* gas-phase protolysis Co(EtCp)2 + N2H4 → Co(NH2NH)(EtCp) + EtCpH, EtCpH: 1-ethylcyclopentadiene: transition-state theory with Eckart tunneling on PW6B95-D3(BJ)//ωB97X-D3(BJ) (remark: the same calculation in ωB97M-V missed its lab check on rates) log10 k at 100 °C (high-pressure limit, k in cm³ molecule⁻¹ s⁻¹) -32.9, log10 k at 200 °C (high-pressure limit, k in cm³ molecule⁻¹ s⁻¹) -29.1, log10 k at 300 °C (high-pressure limit, k in cm³ molecule⁻¹ s⁻¹) -26.6, log10 k at 400 °C (high-pressure limit, k in cm³ molecule⁻¹ s⁻¹) -24.8